First-principles data

According to r2SCAN+rVV10, Cu adatom (single) on Cu(100), top layer Cu_3In in composition (remark: not checked against measurements; the adatom is metastable, as it's lower once it enters or rearranges the surface; the added element's arrangement is assumed) has a hopping diffusion barrier in the easiest direction of 0.529 eV and a barrier for exchange with a surface atom of 0.265 eV.
According to GGA-PBEsol, beryllium-doped Hf₀.₅Zr₀.₅O₂, antipolar orthorhombic phase (Pbca), 9.38% of cation sites doped, 4.69% of oxygen sites vacant as compensation (zero stress, one Zr₁₅Hf₁₄Be₃O₆₁ special quasirandom structure (SQS)) (remark: not checked against measurements) has an energy relative to the polar Pca21 phase of -16.8 meV per formula unit.
At the r²SCAN level, a Ge dangling bond (backed by three O) near the interface of GeO2 on Ge(001) (3.7 Å into the amorphous GeO2 from interface 2, total charge 0, reaction: Ge• + NH3 → Ge-NH2 + H) (remark: one path at one site in one model; the bonds that change differ from those named; an end point may not be fully relaxed; the end is hardly a minimum; the products have a lower arrangement; not checked against measurements) shows a reverse barrier of 0.00 eV.
According to r²SCAN, Ir₂BaSi₂ (P2₁/c) (r2SCAN-relaxed structure, b < c < a) has a mean Fermi velocity of 3.94 ×10⁵ m/s.